- amorphous HfO2 surface at a coverage of 6.7 OH per nm², surface Hf atom (bonded to 6 O, and to N of the adsorbate; 3.2 Å below the adsorbate-free surface's top heavy atom) beside intact adsorbed SiMe2(NMe2)2, coverage 0.84 per nm²: HSE06 ΔSCF on r²SCAN+rVV10 geometries (remark: its lab check passed, but had no case like this; one small patch, and a learned potential made the glass; less sure for a transition metal in a compound) Hf 4f7/2 relative binding energy (substrate line set to zero) 0.30 eV